CaAg₃ (R-3m, no. 166) by DFT (r2SCAN) -> reflectance at 450 nm 74 %, reflectance at 550 nm 83 %, reflectance at 633 nm 86 %, reflectance at 650 nm 86 %
Ba₂SbAs₂ (P4/mbm, no. 127) by r²SCAN+rVV10 -> interband contribution to ε_2 at 3 eV 8.4, interband contribution to ε_2 at 5 eV 6.3